DFT results

When AlTe [P63/mmc] is calculated with AMSET without the carriers' screening of phonons (r2SCAN's bands fitted to HSE06's, with spin-orbit coupling), the share of polar phonons in the pure crystal's scattering of holes at 300 K is 77 %, the ratio of the best axis's peak power factor with holes at 300 K by AMSET to the worst axis's at that doping is 4.4, the peak power factor with holes at 300 K by AMSET along the best axis is 11.0 μW/(cm K²), the conductivity with 10¹⁹ holes per cm³ at 300 K by AMSET is 127 S/cm and the mobility with 10¹⁹ holes per cm³ at 300 K by AMSET is 79 cm²/(V s). When Cd2Sn2AsP3 [C2] is calculated with AMSET without the carriers' screening of phonons (r2SCAN's bands fitted to HSE06's, with spin-orbit coupling), the share of polar phonons in the pure crystal's scattering of holes at 300 K is 95 %, the ratio of the best axis's peak power factor with holes at 300 K by AMSET to the worst axis's at that doping is 1.1, the peak power factor with holes at 300 K by AMSET along the best axis is 17.7 μW/(cm K²), the conductivity with 10¹⁹ holes per cm³ at 300 K by AMSET is 168 S/cm and the mobility with 10¹⁹ holes per cm³ at 300 K by AMSET is 105 cm²/(V s). When tetragonal MgCdSe2 (magnesium cadmium selenide) [P-4m2] is calculated with AMSET without the carriers' screening of phonons (r2SCAN's bands fitted to HSE06's, with spin-orbit coupling), the share of polar phonons in the pure crystal's scattering of holes at 300 K is 92 %, the ratio of the best axis's peak power factor with holes at 300 K by AMSET to the worst axis's at that doping is 1.2, the peak power factor with holes at 300 K by AMSET along the best axis is 5.2 μW/(cm K²), the conductivity with 10¹⁹ holes per cm³ at 300 K by AMSET is 18 S/cm and the mobility with 10¹⁹ holes per cm³ at 300 K by AMSET is 11 cm²/(V s). When Mg2GeSe4 [Pnma] is calculated with AMSET without the carriers' screening of phonons (r2SCAN's bands fitted to HSE06's, with spin-orbit coupling), the share of polar phonons in the pure crystal's scattering of holes at 300 K is 98 %, the ratio of the best axis's peak power factor with holes at 300 K by AMSET to the worst axis's at that doping is 4.0, the peak power factor with holes at 300 K by AMSET along the best axis is 4.6 μW/(cm K²), the conductivity with 10¹⁹ holes per cm³ at 300 K by AMSET is 20 S/cm and the mobility with 10¹⁹ holes per cm³ at 300 K by AMSET is 12 cm²/(V s). When tetragonal AgHg2AlTe4 (silver mercury aluminum telluride) [I-42m] is calculated with AMSET without the carriers' screening of phonons (r2SCAN's bands fitted to HSE06's, with spin-orbit coupling), the share of polar phonons in the pure crystal's scattering of holes at 300 K is 96 %, the ratio of the best axis's peak power factor with holes at 300 K by AMSET to the worst axis's at that doping is 1.0, the peak power factor with holes at 300 K by AMSET along the best axis is 7.0 μW/(cm K²), the conductivity with 10¹⁹ holes per cm³ at 300 K by AMSET is 52 S/cm and the mobility with 10¹⁹ holes per cm³ at 300 K by AMSET is 33 cm²/(V s). We ran AMSET without the carriers' screening of phonons (r2SCAN's bands fitted to HSE06's, with spin-orbit coupling) on orthorhombic CuHg2AlTe4 (copper mercury aluminum telluride) [Pmn21] and found that its share of polar phonons in the pure crystal's scattering of holes at 300 K is 98 %, its ratio of the best axis's peak power factor with holes at 300 K by AMSET to the worst axis's at that doping is 1.3, its peak power factor with holes at 300 K by AMSET along the best axis is 8.3 μW/(cm K²), its conductivity with 10¹⁹ holes per cm³ at 300 K by AMSET is 71 S/cm and its mobility with 10¹⁹ holes per cm³ at 300 K by AMSET is 44 cm²/(V s). When tetragonal Cu2MgSiTe4 [I-42m] is calculated with AMSET without the carriers' screening of phonons (r2SCAN's bands fitted to HSE06's, with spin-orbit coupling), the share of polar phonons in the pure crystal's scattering of holes at 300 K is 91 %, the ratio of the best axis's peak power factor with holes at 300 K by AMSET to the worst axis's at that doping is 1.0, the peak power factor with holes at 300 K by AMSET along the best axis is 16.1 μW/(cm K²), the conductivity with 10¹⁹ holes per cm³ at 300 K by AMSET is 161 S/cm and the mobility with 10¹⁹ holes per cm³ at 300 K by AMSET is 101 cm²/(V s). When tetragonal Ga4GeSb2Se [I-42m] is calculated with AMSET without the carriers' screening of phonons (r2SCAN's bands fitted to HSE06's, with spin-orbit coupling), the share of polar phonons in the pure crystal's scattering of holes at 300 K is 85 %, the ratio of the best axis's peak power factor with holes at 300 K by AMSET to the worst axis's at that doping is 1.1, the peak power factor with holes at 300 K by AMSET along the best axis is 20.5 μW/(cm K²), the conductivity with 10¹⁹ holes per cm³ at 300 K by AMSET is 280 S/cm and the mobility with 10¹⁹ holes per cm³ at 300 K by AMSET is 175 cm²/(V s). We ran AMSET (r2SCAN's bands fitted to HSE06's, with spin-orbit coupling) on orthorhombic MgCd2O3 (magnesium cadmium oxide) [Cmc21] and found that its share of polar phonons in the pure crystal's scattering of holes at 300 K is 57 %, its ratio of the best axis's peak power factor with holes at 300 K by AMSET to the worst axis's at that doping is 1.3, its peak power factor with holes at 300 K by AMSET along the best axis is 17.1 μW/(cm K²), its conductivity with 10¹⁹ holes per cm³ at 300 K by AMSET is 7 S/cm and its mobility with 10¹⁹ holes per cm³ at 300 K by AMSET is 4 cm²/(V s). When tetragonal NaZn2GaTe4 (sodium zinc gallium telluride) [I-42m] (temperature: 300, bands: hse06, carriers: holes, doping: 19) is calculated with AMSET without the carriers' screening of phonons (r2SCAN's bands fitted to HSE06's, without spin-orbit coupling), the share of polar phonons in the pure crystal's scattering of holes at 300 K is 87 %, the rate at which polar phonons scatter holes in the pure crystal at 300 K is 85.4 per ps and the Seebeck coefficient with 10¹⁹ holes per cm³ at 300 K by AMSET is 346 μV/K.